Calculated properties

According to DFT (PBEsol), α-titanium (+1% [11-20] uniaxial strain) has a lowest zone-center optical phonon frequency (negative if imaginary) of 128.3 cm⁻¹.
At the HSE06+D3(BJ) level, CaCdF2Cl2 (P2/m) shows a ΔH_f of -2.6 eV atom⁻¹.
At the DFT (PBEsol) level, tetragonal InSc2N3 (I4/mmm) shows a V/N of 12 Å3/atom.
At the HISS+SOC level, β″-Al3Mg shows a V/N of 17 Å3/atom.
At the DFT (r2SCAN) level, tetragonal MgSnN2 (magnesium tin nitride) (I-42d) shows a lowest zone-center optical phonon frequency (negative if imaginary) of 168.7 cm⁻¹.
At the MACE-MPA-0 (machine-learned potential) level, orthorhombic ZnCu2SiS2Se2 (Fmm2) (under biaxial strain of -1% in the (001) plane) shows a total energy per atom referenced to zero strain of 0.958 meV per atom and an average in-plane stress (tensile positive) of -0.770 GPa.
According to DD-r2SCANH, monoclinic TiZr2S3H3I3 (Cm) (in the Zr2TiS3H3Br3 lattice) has a computed lowest direct band-gap energy E_dir of 2.362 eV.
According to mBEEF, rhombohedral MoWO6 (R3m) (+1% [0001] uniaxial strain) has a total energy per atom referenced to zero strain of 0.458 meV per atom and a uniaxial stress (tension positive) of 1.349 GPa.
At the DD-PBE0+SOC level, triclinic CdZn3Be2Se2S2Te2 (P1) shows a computed band gap of 2.4 eV.
At the r2SCAN+D4 level, trigonal Zn3CdMg2Te6 (P3m1) (remark: without LO-TO splitting) shows a top zone-centre optical mode of 293 cm⁻¹.
According to r2SCAN+D3(BJ)-ATM, cubic SnNbBa2O6 (Fm-3m) has a V/N of 15 Å3/atom.
At the hybrid DFT (HSE06) level, trigonal Pd2Ni3Co (P3m1) shows a V/N of 13 Å3/atom.
At the mBEEF level, YScSn (P4/nmm) shows a V/N of 26 Å3/atom.
At the DFT (LDA) level, hexagonal HfVS4 (P-6m2) shows an electronic DOS in a window of about ±0.2 eV centered on the Fermi energy of 0.449 states/eV per atom, an electron spin polarization in an energy window around E_F of -45.34 % and a largest single-site spin moment (m_max) of 0.550 μB.
According to rVV10, monoclinic Pt3Te2Se4 (Cm) has an electronic DOS in a window of about ±0.4 eV centered on the Fermi energy of 0.350 states/eV per atom, a shear modulus (VRH average) of 30.54 GPa, a Hill-averaged Young's modulus of 77.57 GPa, a frequency of the highest optical mode at Γ in the computed cell of 190.5 cm⁻¹ and a polycrystalline Poisson's ratio ν (Hill average) of 0.270.
According to PET-MAD-S 1.6 (machine-learned potential), tetragonal ZnAgAu2Y2Mg2 (P-4m2) has a V/N of 21 Å3/atom.
According to BLYP, cubic Nb2Ti (Fd-3m) has a V/N of 20 Å3/atom.
According to DFT (r2SCAN), orthorhombic Zn3CdTe3S (Amm2) has an orientationally averaged effective hole mass (harmonic average) of 0.259 mₑ, a frequency of the highest optical mode at Γ in the computed cell of 267.1 cm⁻¹ and an alloy formation enthalpy from the Amm2 parent compounds CdZn3S4 and CdZn3Te4 of 15.48 meV per atom.
At the DFT (r2SCAN) level, Cs3RbH4Po4 (Imm2) shows a V/N of 37 Å3/atom.
At the SevenNet-0 (machine-learned potential) level, In3AlSb2As2 (C2) (remark: without LO-TO splitting) shows a top zone-centre optical mode of 288 cm⁻¹.
According to CAM-B3LYP, trigonal HgCd2S2Te (P3m1) has a computed band gap of 2.6 eV.
According to DFT (PBEsol), tetragonal InAlO2 (I4mm) (-1% [110] uniaxial strain) (remark: without LO-TO splitting) has a top zone-centre optical mode of 639 cm⁻¹.
At the DFT (PBEsol) level, monoclinic Al8P5Sb3 (Pm) shows a compression modulus of 71 GPa.
At the hybrid DFT (HSE06) level, monoclinic CaP4 (P21/c) shows a computed band gap of 1.1 eV.